Simulation summary

Q: What does DFT (r2SCAN) give for Cs2Ba3Mo3Re2O20 [I-4]?
A: The ρ is 4.93 g/cm^3, the energy relative to competing phases is 27 meV/atom and the cohesive energy is 5.66 eV atom⁻¹.